Calculated properties

CaIrAs (space group P-6m2); r2SCAN; basal-plane ρλ 7.934 10⁻¹⁶ Ω m²; out-of-plane (c-axis) ρλ product 31.36 10⁻¹⁶ Ω m²
scandium indium carbide (Sc2InC) (space group R-3m); PBEsol; basal-plane ρλ 17.85 10⁻¹⁶ Ω m²; out-of-plane (c-axis) ρλ product 100.5 10⁻¹⁶ Ω m²
TaWSi2As2 (space group P4mm); PBEsol; basal-plane ρλ 18.72 10⁻¹⁶ Ω m²; out-of-plane (c-axis) ρλ product 29.71 10⁻¹⁶ Ω m²; Poisson's ratio from the Hill-averaged bulk and shear moduli 0.240; aggregate compressional wave velocity VP 5.747 km s⁻¹; transverse elastic wave velocity in the polycrystal 3.362 km s⁻¹; Debye temperature ΘD from the average sound velocity 445.4 K
ZnPt2Ga (space group I4/mmm); WC; basal-plane ρλ 16.38 10⁻¹⁶ Ω m²; out-of-plane (c-axis) ρλ product 6.810 10⁻¹⁶ Ω m²
TaAuCu (space group P-6m2); r2SCAN; basal-plane ρλ 28.73 10⁻¹⁶ Ω m²; out-of-plane (c-axis) ρλ product 7.646 10⁻¹⁶ Ω m²
intermetallic Ta2RhCo (space group P4/mmm); PBEsol; basal-plane ρλ 6.444 10⁻¹⁶ Ω m²; out-of-plane (c-axis) ρλ product 8.262 10⁻¹⁶ Ω m²; Poisson's ratio from the Hill-averaged bulk and shear moduli 0.356; aggregate compressional wave velocity VP 4.905 km s⁻¹; transverse elastic wave velocity in the polycrystal 2.322 km s⁻¹; Debye temperature ΘD from the average sound velocity 318.8 K
intermetallic HfPt2Ni (space group P4/mmm); PBEsol; basal-plane ρλ 65.77 10⁻¹⁶ Ω m²; out-of-plane (c-axis) ρλ product 56.38 10⁻¹⁶ Ω m²
intermetallic PtAu2 (space group P-3m1); r2SCAN; basal-plane ρλ 8.328 10⁻¹⁶ Ω m²; out-of-plane (c-axis) ρλ product 11.16 10⁻¹⁶ Ω m²
strontium silver oxide (SrAgO2) (space group P4/mmm); r2SCAN+D3(BJ)-ATM; basal-plane ρλ 14.36 10⁻¹⁶ Ω m²; out-of-plane (c-axis) ρλ product 736.6 10⁻¹⁶ Ω m²
NbPd2 (space group I4/mmm); PBEsol; basal-plane ρλ 12.83 10⁻¹⁶ Ω m²; out-of-plane (c-axis) ρλ product 10.62 10⁻¹⁶ Ω m²
intermetallic AlLa2Y (space group P4mm); r2SCAN; basal-plane ρλ 13.90 10⁻¹⁶ Ω m²; out-of-plane (c-axis) ρλ product 22.66 10⁻¹⁶ Ω m²
intermetallic Au2Cu (space group I4/mmm); BEEF-vdW; basal-plane ρλ 8.333 10⁻¹⁶ Ω m²; out-of-plane (c-axis) ρλ product 9.275 10⁻¹⁶ Ω m²
Sc2CdGa3 (space group P3m1); PBEsol; basal-plane ρλ 16.34 10⁻¹⁶ Ω m²; out-of-plane (c-axis) ρλ product 49.46 10⁻¹⁶ Ω m²; Poisson's ratio from the Hill-averaged bulk and shear moduli 0.239; aggregate compressional wave velocity VP 5.009 km s⁻¹; transverse elastic wave velocity in the polycrystal 2.934 km s⁻¹; Debye temperature ΘD from the average sound velocity 368.0 K
intermetallic RhCuAl4 (space group R-3m); PBEsol; basal-plane ρλ 8.963 10⁻¹⁶ Ω m²; out-of-plane (c-axis) ρλ product 12.50 10⁻¹⁶ Ω m²; Poisson's ratio from the Hill-averaged bulk and shear moduli 0.323; aggregate compressional wave velocity VP 6.103 km s⁻¹; transverse elastic wave velocity in the polycrystal 3.120 km s⁻¹; Debye temperature ΘD from the average sound velocity 412.1 K
intermetallic MgTi2Rh3 (space group P4/mmm); PBEsol; basal-plane ρλ 11.26 10⁻¹⁶ Ω m²; out-of-plane (c-axis) ρλ product 46.24 10⁻¹⁶ Ω m²; Poisson's ratio from the Hill-averaged bulk and shear moduli 0.316; aggregate compressional wave velocity VP 5.586 km s⁻¹; transverse elastic wave velocity in the polycrystal 2.895 km s⁻¹; Debye temperature ΘD from the average sound velocity 395.1 K
barium gold germanide (BaAuGe2) (space group R-3m); r2SCAN; basal-plane ρλ 20.25 10⁻¹⁶ Ω m²; out-of-plane (c-axis) ρλ product 27.44 10⁻¹⁶ Ω m²